DFT results

formula  space group  system  method  remark  result  measured
ScVNb2O8  C222  keeping the ScAlNb2O8 lattice  GGA-PBEsol  -  density of states within about 0.4 eV of the Fermi level 0.372 states/eV per atom; spin polarisation near the Fermi level 84.24 %; largest spin moment on one atom 1.424 μB  -
La2Ni8InGa  P-6m2  -  GGA-PBEsol  doubtful: the average over energy may be far from the value at the Fermi level itself, and can even change the other way  density of states within about 0.4 eV of the Fermi level 0.707 states/eV per atom  -
CoNiAl4  P4/nmm  -  r²SCAN  -  density of states within about 0.4 eV of the Fermi level 0.538 states/eV per atom  -
Co4GeSi3  P21  -  r²SCAN  -  density of states within about 0.4 eV of the Fermi level 0.534 states/eV per atom  -
ordered W0.75Mo0.25  P-1  -  PW91  -  density of states within about 0.4 eV of the Fermi level 0.533 states/eV per atom; energy relative to the P2/m order -1.262 meV/atom  -
PtSSe  P3m1  -  PBE+D3(BJ)  -  density of states within about 0.4 eV of the Fermi level 0.219 states/eV per atom  -
Zr3Mo2Si3  P63/mcm  -  revTPSS  -  density of states within about 0.4 eV of the Fermi level 0.555 states/eV per atom  -
HfNbO4  P21/c  -  GGA-PBE  doubtful  density of states within about 0.4 eV of the Fermi level 0.535 states/eV per atom  -
WIr3O8  C2/m  (100) in-plane biaxial strain of +0.75%  GGA-PBEsol  -  density of states within about 0.4 eV of the Fermi level 0.419 states/eV per atom  -
NiAu  P4/mmm  without spin polarization  GGA-PBEsol  doubtful  density of states within about 0.4 eV of the Fermi level 1.143 states/eV per atom  -
Ti3Ta3Al2C4  P-3m1  -  GGA-PBEsol  -  density of states within about 0.4 eV of the Fermi level 0.312 states/eV per atom  -
gamma′-Fe4C  -  without spin polarization  r²SCAN  -  density of states within about 0.4 eV of the Fermi level 1.994 states/eV per atom  -
Fe (elemental iron)  I4/mmm  -  WC  -  density of states within about 0.4 eV of the Fermi level 1.276 states/eV per atom; largest spin moment on one atom 1.504 μB  Fe (γ (fcc), Fm-3m): ordered moment 0.7 μB (for Fe, approximate, metastable γ-Fe at low temperature)
AlB2As3  P3m1  -  rev-vdW-DF2  doubtful: the average over energy may be far from the value at the Fermi level itself, and can even change the other way  density of states within about 0.4 eV of the Fermi level 0.229 states/eV per atom  -
TiSn3Te8  P-3m1  -  PBE+D3(BJ)  -  density of states within about 0.4 eV of the Fermi level 0.619 states/eV per atom  -
ordered Ta0.75Nb0.25O2  P2/m  -  LDA  -  density of states within about 0.4 eV of the Fermi level 0.403 states/eV per atom  -
CrN (chromium(III) nitride)  I4/mmm  applied [110]–[001] shear of +1.5%  LDA  doubtful  density of states within about 0.4 eV of the Fermi level 0.784 states/eV per atom  -
MnGa4  Im-3m  -  LDA  doubtful  density of states within about 0.4 eV of the Fermi level 0.425 states/eV per atom  -
Zr5TiN6  Pmmm  (001) in-plane biaxial strain of -1%  AM05  -  density of states within about 0.4 eV of the Fermi level 0.343 states/eV per atom  -
AlB3As4  Imm2  -  rev-vdW-DF2  doubtful: the average over energy may be far from the value at the Fermi level itself, and can even change the other way  density of states within about 0.4 eV of the Fermi level 0.162 states/eV per atom  -
Ta2NbN3  P-3m1  -  GGA-PBEsol  -  density of states within about 0.4 eV of the Fermi level 0.269 states/eV per atom; energy relative to the P63/mmc order 0.084 meV/atom  -
TiNb7N8  Pmmm  -  GGA-PBEsol  -  density of states within about 0.4 eV of the Fermi level 0.467 states/eV per atom  -
MoFeB  Fmmm  (001) in-plane biaxial strain of +1%  GGA-PBE  -  density of states within about 0.4 eV of the Fermi level 0.686 states/eV per atom; largest spin moment on one atom 2.017 μB; energy relative to the unstrained cell 2.723 meV/atom; mean in-plane stress, positive in tension 4.053 GPa  -
W5HfCN5  P3m1  keeping the Ti5HfCN5 lattice  GGA-PBEsol  -  density of states within about 0.4 eV of the Fermi level 0.459 states/eV per atom  -
TiPdTe4  P2/m  keeping the TiFeTe4 lattice  r²SCAN+rVV10  -  density of states within about 0.4 eV of the Fermi level 0.554 states/eV per atom  -
Zr6CN5  P2/m  uniaxial [100] strain of +2.4%  GGA-PBEsol  -  density of states within about 0.4 eV of the Fermi level 0.301 states/eV per atom; energy relative to the unstrained cell 7.844 meV/atom; uniaxial stress, positive in tension 8.998 GPa  -
WMo3Se3Te5  Pm  (001) in-plane biaxial strain of +3%  r²SCAN+D3(BJ)  -  density of states within about 0.4 eV of the Fermi level 0.311 states/eV per atom; energy relative to the unstrained cell 21.65 meV/atom; mean in-plane stress, positive in tension 4.620 GPa  -
GeCo  Pm-3m  FM spin arrangement  LDA  doubtful  density of states within about 0.4 eV of the Fermi level 0.651 states/eV per atom; spin polarisation near the Fermi level -26.53 %  -
Se3O4  Pmmm  -  optB88-vdW  -  density of states within about 0.4 eV of the Fermi level 0.171 states/eV per atom  -
Au2CuSn  P3m1  P = 8 GPa  GGA-PBEsol  -  density of states within about 0.4 eV of the Fermi level 0.346 states/eV per atom  -
GaVTe4  P2/m  uniaxial [001] strain of -1%  PBE+D3(BJ)  -  density of states within about 0.4 eV of the Fermi level 0.599 states/eV per atom; largest spin moment on one atom 1.137 μB  -
HfZrNb2O8  P-4m2  biaxially strained by +3% in the (001) plane, cell otherwise fixed  r²SCAN  doubtful  density of states within about 0.4 eV of the Fermi level 0.494 states/eV per atom  -